Computed values

At the HSE06+D3 level, Sr(SH)I [Pnma, no. 62] shows a theoretical band gap of 4.07 eV.